DFT results

GLLB-SC predicts that GeIBr2 (C2/m) has a direction-averaged hole mass m_h (harmonic mean) of 2.287 mₑ.
DFT (LDA) predicts that AuCs3Ge4 (Pmmn) (-1% uniaxial strain parallel to [010]) has a direction-averaged hole mass m_h (harmonic mean) of 0.442 mₑ.
r2SCAN+rVV10 gives C10H2Br2O2S2 (C2/c) a direction-averaged hole mass m_h (harmonic mean) of 1.827 mₑ.
HLE17 gives C2H6Zn (P21/c) (at 2 GPa) (remark: doubtful) a direction-averaged hole mass m_h (harmonic mean) of 2.526 mₑ.
rVV10 gives TaLi7O6 (R3) a direction-averaged hole mass m_h (harmonic mean) of 1.167 mₑ.
GLLB-SC gives SnSrO3 (Imma) ([010] axis strained by +3.6%, remaining dimensions unchanged) (remark: doubtful) a direction-averaged hole mass m_h (harmonic mean) of 1.991 mₑ.
DFT (r2SCAN) predicts that Ga6AlSb3As4 (Imm2) has a direction-averaged hole mass m_h (harmonic mean) of 0.094 mₑ.
DFT (r2SCAN) predicts that BaSe2S (P-421m) has a direction-averaged hole mass m_h (harmonic mean) of 0.968 mₑ.
TM gives AsCl3 (P21/c) (at 8 GPa) (remark: doubtful) a direction-averaged hole mass m_h (harmonic mean) of 2.797 mₑ.
GAM gives ordered In0.2Ga0.2Al0.6Sb (Cm) (under biaxial strain of +0.8% in the (001) plane) (remark: doubtful: the gap is so narrow that the bands may be inverted) a direction-averaged hole mass m_h (harmonic mean) of 0.049 mₑ.
DFT (r2SCAN) gives La2AlLuO6 (Pm) (+2% uniaxial strain along [001]) (remark: doubtful) a direction-averaged hole mass m_h (harmonic mean) of 2.966 mₑ.
rVV10 predicts that TiCl2 (Fmm2) (remark: doubtful) has a direction-averaged hole mass m_h (harmonic mean) of 0.976 mₑ.
r2SCAN+D3(BJ) predicts that C4H6O2 (Fdd2) (8 GPa) has a direction-averaged hole mass m_h (harmonic mean) of 1.592 mₑ.
hybrid DFT (HSE06) gives BiScBa2O6 (Fm-3m) (remark: doubtful) a direction-averaged hole mass m_h (harmonic mean) of 1.152 mₑ.
rSCAN predicts that CaSrO4 (C2/m) (at 12 GPa) has a direction-averaged hole mass m_h (harmonic mean) of 2.041 mₑ.
DFT (LDA) predicts that Zn2OCl2 (Fddd) (+0.5% uniaxial strain parallel to [001]) has a direction-averaged hole mass m_h (harmonic mean) of 1.481 mₑ.